Simulation summary

DFT-PBEsol predicts that cubic ThIn (Fd-3m, cubic) has a net moment of 0.00 μB/atom. DFT (r2SCAN) predicts that monoclinic Cr2AsP3 (Pm, monoclinic) has a net moment of 0.00 μB/atom.